First-principles data

tetragonal CuNiTi4 [No. 123] / r2SCAN+rVV10 / near-Fermi-level density of states (DOS, window half-width ≈ 0.2 eV): 0.623 states/eV per atom